Task: estimate the HSE result for a (101) slab of tetragonal Co2ZnAl3 (P4/mmm) (8.2 Å thick) (remark: doubtful: it includes the strain energy of another functional's geometry).
Answer: surface energy σ 1.82 J/m²

Q: What does r2SCAN-L give for the (100) surface of TaNiGa (I4mm) (11.4 Å film) (remark: doubtful: it includes the strain energy of another functional's geometry)?
A: The surface energy σ is 2.36 J/m².

Q: What does BLYP give for a neutral Al-on-Sn antisite in La9AlSn2 (P4/mmm) (24-atom cell, from the pure elements) (remark: doubtful: it includes the strain energy of another functional's geometry)?
A: The defect formation enthalpy ΔHf is 0.70 eV.

Task: estimate the r2SCAN+SOC result for a (100) slab of orthorhombic Pd3S (Cmcm) (3.7 Å thick) (remark: doubtful: it includes the strain energy of another functional's geometry).
Answer: surface energy σ 1.46 J/m²